First-principles data

1. imidazole adsorbed on α-cristobalite SiO2(101) with 2.4 OSiMe3 and 2.4 OH per nm², coverage 0.61 per nm², intact: r²SCAN+rVV10 (remark: not checked against measurements; one of several forms of this termination) binding energy to the surface (negative if bound) -0.87 eV
2. atomic O adsorbed on hydroxylated α-Al2O3(0001), with 5.1 terminal OH and 5.1 bridging OH per nm², areal density of adsorbates: 0.73 nm⁻²: HSE06-D3//r²SCAN+rVV10 (remark: not checked against measurements; a bond of the surface opens) binding energy to the surface (negative if bound) -1.63 eV, adsorption energy referenced to half a gas-phase O2 molecule 1.08 eV